First-principles data

Task: estimate the r²SCAN result for La7Ni2Te2 [Imm2].
Answer: plasma frequency 1.83 eV, Fermi velocity vF (rms) 2.17 ×10⁵ m/s, product of electrical resistivity ρ and carrier mean free path λ 34.4 ×10⁻¹⁶ Ω m², smallest intraband plasma frequency 1.29 eV, plasma frequency along the direction where it is highest 2.49 eV and best-axis ρλ 20.2 ×10⁻¹⁶ Ω m²

Q: What does r²SCAN+SOC give for RbTl2BiBr6 [R3, No. 146]?
A: The magnitude of the valence-band spin splitting is 54 meV, the linear-in-k valence-band spin-splitting parameter is 0.33 eV Å and the energy separation of the spin-split conduction bands is 150 meV.

Q: What does r²SCAN+rVV10 give for Tl2PbAt4 [Cmmm, No. 65]?
A: The mean Tl Bader volume is 33.3 Å^3, the mean Pb Bader volume is 28.9 Å^3 and the mean At Bader volume is 55.5 Å^3.

Q: What does r²SCAN+rVV10 shifted to the HSE06 gap give for C18H20 [P21/c, No. 14]?
A: The n∞ is 1.76, the high-frequency dielectric constant ε∞ is 3.10, the optical constant n at 589 nm is 1.80, the double refraction at long wavelengths is 0.125, the optical anisotropy Δn (589 nm) is 0.138 and the Abbe value is 28.